When Ba2LaSbO6 [C2/m, monoclinic] is calculated with DFT (PBEsol), the shortest La nearest-neighbour distance is 2.342 Å and the maximum first-shell La–neighbour separation r_max is 2.347 Å.

When LaAu3SiAl [P2/m, monoclinic] is calculated with DFT (PBE), the shortest La nearest-neighbour distance is 3.181 Å and the maximum first-shell La–neighbour separation r_max is 3.632 Å.

We ran r2SCAN meta-GGA on KLaSiS4 [P21/m] and found that its shortest La nearest-neighbour distance is 2.888 Å and its maximum first-shell La–neighbour separation r_max is 2.989 Å.

When LaYAl2O6 [P4/mmm, tetragonal] (shear strain of +2.25% between the [110] and [001] directions) is calculated with DFT (PBE) (remark: doubtful), the shortest La nearest-neighbour distance is 2.663 Å and the maximum first-shell La–neighbour separation r_max is 2.711 Å.

When La2Lu2N3F3 [Pm] is calculated with r2SCAN meta-GGA, the shortest La nearest-neighbour distance is 2.301 Å and the maximum first-shell La–neighbour separation r_max is 2.744 Å.

When La4N3F3 [P2/m] is calculated with DFT (PBE), the shortest La nearest-neighbour distance is 2.284 Å and the maximum first-shell La–neighbour separation r_max is 2.780 Å.